Simulation summary

According to CCSD(T)//ωB97X-D3(BJ), the gas-phase dissociative ionization e⁻ + NbO → Nb⁺ + O + 2 e⁻ (remark: not checked against measurements; a large triples correction; an atom's spin-orbit lowering may be too small) has a thermochemical threshold at 0 K of 14.51 eV.
According to r2SCAN+rVV10, P42/nmc-phase ZrO2 whose cation sites are 3.12% Ba and whose O sites are 1.56% vacant, the vacancies compensating the dopant (clamped to the polar phase's (111) plane at +3% biaxial strain, in its own lowest orientation, one quasi-random Zr31BaO63 cell) (remark: this method missed its lab check; the tetragonal cell is distorted, and is tetragonal only on average; linear only in small fields) has a ⟨ε^S⟩, static relative permittivity of 38.5, an out-of-plane static dielectric constant (constant strain, fourfold axis ~55° from the surface normal) of 27.1, a smallest principal static relative permittivity, strain-clamped of 22.6, a second-largest principal static permittivity at constant strain of 29.9 and a highest principal static k value at fixed strain of 62.9.
At the PBE0-D3(BJ)/SMD//B3LYP-D4 level, the Si–N bond-breaking reaction between OH⁻ and a cluster mimicking silicon nitride (Si(NH2)3-NHSiH3) under aqueous conditions (3 further explicit waters, etchant at 1 mol/L, associative path) (remark: this method missed its lab check; the change with temperature is unreliable; ωB97M-V's Si-N barriers are far below those from measured etch rates) shows a log10 of the per-bond transition state theory rate in s⁻¹ at 80 °C in 1 M etchant of 1.3.
According to rev-vdW-DF2 on r2SCAN+rVV10 geometries, single Al atom on suspended single-layer 1H-WS2 with one V_S in the top face (remark: not checked against measurements; assumes that the spin changes freely) has a through-layer migration barrier for an atom landing on the upper face, relative to its landing site of 4.88 eV and a permeation barrier through the sheet from the lower side, relative to the adsorption site where the atom lands of 4.49 eV.
At the LDA on r2SCAN+rVV10 geometries level, an unsupported (001) thin film of brookite-phase TiO2 with 6 cation layers (indexed on a 9.2 × 5.4 × 5.1 Å cell, with 2 × (O replaced by NH) on each face per 50 Å² cell) (remark: not checked against measurements; these methods wrongly put other TiO2 phases below rutile) shows an energy relative to the bulk rutile (P42/mnm) phase and free NH3 and H2O at 0 K of 445.6 meV per cation and a parent-crystal energy referenced to the bulk P42/mnm rutile phase of -31.7 meV per cation.
At the r²SCAN level, hafnium hopping between interstitial positions in beta-Si3N4 (path: the lowest for long-range travel along one line, charge +2) (remark: the supercell may bias an open shell's anisotropy; not checked against measurements) shows a diffusion barrier at -1.5% volume change under isotropic (hydrostatic) strain of 0.638 eV, a diffusion barrier at +1.5% volume change under isotropic (hydrostatic) strain of 0.659 eV, a migration energy at -2% biaxial strain in the (001) plane of 0.772 eV, a migration energy at +2% biaxial strain in the (001) plane of 0.519 eV, a diffusion barrier for the most favourable orientation under uniaxial [100] loading, strain -1% of 0.615 eV and a diffusion barrier for the most favourable orientation under uniaxial [100] loading, strain +1% of 0.569 eV.
According to PBEsol on HSE06 geometries, Fe_Hf in monoclinic HfO2 (charge +2, spin 3, about C1 symmetry, nucleus: O with 1 Fe at 2.21 Å and 2 Hf at 2.22 to 2.26 Å, 2.21 Å from the atom with the most spin) (remark: a lower, rearranged state exists; not a gapped ground state in this method) has a ¹⁷O Fermi contact term of -13.2 MHz, a ¹⁷O dipolar hyperfine coupling T (A∥ = a_iso + 2T) of -12.3 MHz, a ¹⁷O quadrupole coupling constant of -7.64 MHz and an integrated spin magnetization in the atom's Voronoi volume of 0.753 electrons.
At the r2SCAN-D4//ωB97X-D3(BJ) level, the gas-phase reaction e + Ni(OH) → Ni⁺ + OH + 2e (remark: not checked against measurements; the double hybrid and the other functionals disagree) shows a thermochemical threshold at 0 K of 11.70 eV.
At the r²SCAN level, iodine hopping between interstitial positions in cubic Cu (Fm-3m) (at rest I takes a site of Cu and pushes that atom out, at the highest saddle for diffusion in three dimensions, I next to 8 Cu, host Cu displaced off the lattice sites) shows a QTAIM atomic charge q(I) of -0.12 e and an iodine atomic volume V from Bader partitioning of 19.0 Å3.
According to rev-vdW-DF2 on r2SCAN+rVV10 geometries, an isolated Sr atom on suspended single-layer h-BN containing a hexavacancy whose 6 edge atoms are each passivated by one H (remark: the same calculation in r2SCAN+rVV10 missed its lab check) has an adsorption energy at the most stable site, relative to the isolated atom (positive = bound) of 0.22 eV, a transition-state energy for penetration relative to the free atom of 1.59 eV, a ΔE_min (ref. adatom on pristine sheet) of 0.00 eV and an energy change from an adatom on the pristine sheet to the transition state for crossing the sheet of 1.81 eV.
According to r2SCAN ΔSCF, a Si atom (bonded to 3 O at 1.63 to 1.67 Å and 1 Si at 2.49 Å; 1.3 Å from the defect's centre; 4.4 Å into the amorphous SiO2 from the electrode's outer plane) at an O vacancy (3.8 Å into the amorphous SiO2 from the electrode's outer plane) in a stack of Ru(0001)/a-SiO2/Ru(0001) (+1.1 O/nm²) (remark: atoms' shifts narrowly missed their lab check; one small model of the interface; the shift's zero is unsure by a few tenths of an eV; the frozen core made Si's shifts 12% too large in test molecules) has a shift in the silicon 2p core-electron binding energy from its mean between 3 and 5.5 Å from the metal in defect-free amorphous SiO2 of -1.06 eV.
At the PBEsol (partly with r2SCAN force constants) + T-matrix and Boltzmann transport level, substitutional Cu on the B site in zinc-blende AsB (charge -2, no free-carrier scattering, 1e20 defects/cm³) (remark: the same calculation in r2SCAN missed its lab check on dopants that give free carriers) shows a κ_lat at room temperature with boundary scattering (L = 20 nm) of 17.8 W/mK, a κ_lat at room temperature with boundary scattering (L = 100 nm) of 45.4 W/mK and a κ_lat at room temperature with boundary scattering (L = 1000 nm) of 85.3 W/mK.
At the r²SCAN level, an O atom (bonded to 2 Ga and 1 Zn; 3.89 Å from the defect) at interstitial H (charge -1; as H on metal; nearest metals Ga at 1.6 Å, Zn at 2.4 Å, Ga at 3.0 Å, Ga at 3.2 Å and Zn at 3.3 Å) in amorphous Ga-Zn oxide (Ga:Zn = 1:1) (remark: such values missed their lab check; a learned potential made the glass; usually not the lowest form at this charge) shows an oxygen-17 quadrupolar coupling C_Q of 4.07 MHz and an electric-field-gradient (EFG) asymmetry η of 0.54.
According to ωB97M-V//ωB97X-D3(BJ), the gas-phase ion-pair formation e⁻ + CF3CH2CHF2 → CHF2CHCF3⁺ (rearranged) + H⁻ + e⁻ (parent molecule: 1,1,1,3,3-pentafluoropropane) (remark: not checked against measurements) has a thermochemical threshold at 0 K of 12.67 eV.
According to ωB97X-D3(BJ), the gas-phase reaction HfCpCl3 + SiH3NHSiH3 → Hf(N(SiH3)2)Cl3 + CpH (second reactant: a molecular model of an imide bridge; surface modeled: silicon nitride) (remark: another of the model's groups binds in the highest saddle, which may lie too low) has an activation entropy at 298 K and 1 bar relative to the separated reactants on the singlet surface of -211.7 J/(mol K) and a zero-point vibrational energy contribution to the enthalpy of activation from separated reactants along the singlet path of -8.5 kJ mol⁻¹.
According to r²SCAN, the extrinsic stacking fault on (111) in C (Fd-3m) (repeated every 51 Å) (remark: not checked against measurements; a shift away from the gap comes only from the repetition) has a calculated narrowing of the energy gap E_g of 0.002 eV, a valence band maximum relative to that of the perfect crystal of 0.036 eV and a conduction band offset relative to the perfect crystal (positive upward) of 0.034 eV.
According to harmonic transition-state theory on RPBE//rev-vdW-DF2, the reaction cyclo[CH2CH2CHCHCH]* → CpH* + H* on Ru/Si-terminated CsCl-type RuSi(110) has a log10 k_fwd (s⁻¹) at 200 °C of 8.5, a log10 k_fwd (s⁻¹) at 300 °C of 9.4, a log10 k_fwd (s⁻¹) at 400 °C of 10.1 and a log10 of the reverse rate constant in s⁻¹ at 300 °C, per site at unit coverages of 9.5.
According to r²SCAN, Sb_As in zincblende GaAs (neutral) has an onsite force constant Φ_ii of the antimony atom along any direction of 11.7 eV/Å².
At the B2GP-PLYP-D3(BJ)//ωB97X-D3(BJ) level, B(PH3)⁺ formation from gas-phase BCl(PH3) (e⁻ + BCl(PH3) → B(PH3)⁺ + Cl + 2e⁻) (remark: not checked against measurements; a ground state's spin is unsure; the neutral has a lower form) shows a thermochemical threshold at 0 K of 11.56 eV.
According to HSE06-D3(BJ)//r2SCAN+rVV10, the reaction CH3(g) + H* → CH4(g) (abstraction by a radical) at a surface Si atom on H-covered 3C-SiC(001)-2×1 (1.52 nm² cell) (remark: not checked against measurements) has a pre-reaction adsorption energy, negative when bound of -0.18 eV, an energy of reaction between isolated reactants and isolated products of -0.97 eV, a product-complex energy relative to the separated reactants (products adsorbed, not yet desorbed) of -1.10 eV and a product desorption energy of 0.13 eV.
At the r2SCAN+rVV10//rev-vdW-DF2 level, the surface reaction MoF5(ads) + AlH2(ads) → MoF4(ads) + AlH2F(ads) on Mo(110) (remark: the same calculation in rev-vdW-DF2 missed its lab check) shows a barrier height from the separately adsorbed reactants of 0.38 eV.
At the one-shot HSE06 on r2SCAN+rVV10 orbitals and geometries level, a free-standing (111) film of 3 cation layers cut from polar orthorhombic (Pca21) ZrO2 (polar axis c, with 1 × (OH⁻ added on the positive face and H⁺ added on the negative face) per 46 Å² cell) (remark: not checked against measurements; sensitive to the arrangement of H) shows an ionisation energy change ΔIE from the bare film (bulk band-edge reference, two-face average) of -0.56 eV.
At the B2GP-PLYP-D3(BJ)//ωB97X-D3(BJ) level, OH⁻ formation from gaseous Re(OH)4 by electron-induced ion-pair dissociation, leaving Re(OH)3⁺ (remark: not checked against measurements; a ground state's spin is unsure) shows a thermochemical threshold at 0 K of 9.20 eV.
At the r2SCAN+rVV10 level, rocksalt-structured GaN with substitutional Y at a cation fraction of 16.7% (stress-free, one quasi-random Ga40Y8N48 cell) shows an average QTAIM atomic charge of Ga of 1.66 e, an average QTAIM atomic charge of Y of 2.04 e and an average QTAIM atomic charge of N of -1.72 e.
At the HSE06 on r2SCAN geometries level, an O atom (bonded to 3 In and 1 Zn; 3.42 Å from the defect) at an O vacancy holding one H (charge -1; as H on metal; the missing O was bonded to 3 In and 1 Zn; nearest metals In at 1.9 Å, Zn at 2.3 Å, In at 2.3 Å, In at 2.5 Å and In at 3.7 Å) in amorphous In-Ga-Zn oxide (In:Ga:Zn = 5:1:3) (remark: such values missed their lab check; a learned potential made the glass; it may ionize in a larger cell; metals trap two of the electrons, and in HSE06 such forms are almost never as stable as charge +1) shows an oxygen-17 quadrupolar coupling C_Q of 0.43 MHz.
At the r²SCAN level, Ta replacing Ru at the peak of the γ-surface path for a 1/3[1-100] displacement on (0001) in hexagonal Ru (P6_3/mmc) shows a Bader charge on Ta at the site closest to the fault plane of 1.37 e, a nearest-neighbor distance of Ta on the site nearest the fault plane of 2.659 Å, a net atomic charge of Ta from Bader analysis, far from the fault of 1.40 e, a Ta nearest-neighbour distance far from the fault plane of 2.676 Å and a relaxation volume far from the fault of 4.1 Å3.
At the PBE0-D3(BJ)/SMD//B3LYP-D4 level, the aqueous cleavage of the Si-C bond of Si(OH)3-CH2SiH3 (a cluster model of SiC or SiCO) by OH⁻ with N(CH3)4⁺ (3 further explicit waters, etchant at 1 mol/L, its parts already together, associative path) (remark: this method missed its lab check) shows an effective activation Gibbs energy at 25 °C (maximum rise above the lowest preceding minimum, reactants included) of 109.1 kJ mol⁻¹ and a log10 k (Eyring, per bond, k in s⁻¹, 25 °C, 1 M preassociated etchant) of -6.3.
According to r2SCAN+rVV10, a 6-atom Ru cluster on bare AlN(10-10) (unreacted with the surface) (remark: this method missed its lab check; a larger cell may hold a lower, longer shape; the program warned about an electronic state; the flat form isn't level) has an energy of the heaped or upright form less the flat-lying form of 0.50 eV.
According to GGA-PBEsol, boron-doped TiO2 anatase (2 B in place of titanium and 1 vacant oxygen site in 8 formula units) (lowest arrangement found, stress-free, space group P1, the ideal anatase cell's axes a ≤ b, single domain at 0 K and fixed strain) (remark: the same calculation in r2SCAN+rVV10 missed its lab check; the anatase cell is probably only metastable; the cell is polar, so this may be a frozen ferroelectric's response) has a mean zero-frequency dielectric permittivity ε(0) of 31.6, a static relative permittivity along the a axis of 44.1, a total (electronic + ionic) dielectric constant along b of 38.1 and a static relative permittivity along the c axis of 12.5.
At the DD-PBE0 level, low-density a-InGaZnO4 (5.24 g/cm³) with interstitial O (at a site where it rests at charge 0 as a peroxide ion, with O bonded to Ga at 1.87 Å, Zn at 2.11 Å, and O bonded to Ga at 1.91 Å, In at 2.54 Å) (remark: a learned potential made the glass; not checked against measurements, and a related check on crystals missed; a single hole may be bound too weakly; one site in one model; a lower form of another sort isn't counted) shows an effective two-electron correlation energy (U_eff) of -0.94 eV.
According to r2SCAN-D4//ωB97X-D3(BJ), the gas-phase dipolar dissociation e⁻ + TaCl5(C2H4) → TaCl5⁻ + C2H4⁺ + e⁻ (remark: not checked against measurements) has a thermochemical threshold at 0 K of 8.09 eV.
At the r2SCAN-D4//ωB97X-D3(BJ) level, the post-reaction complex of the gas-phase protolysis IrCl(CO)3 + CH3OH → Ir(CH3O)(CO)3 + HCl (singlet) (remark: not checked against measurements) shows a relative enthalpy ΔH at 298 K (isolated reactants taken as zero) of 33.1 kJ mol⁻¹.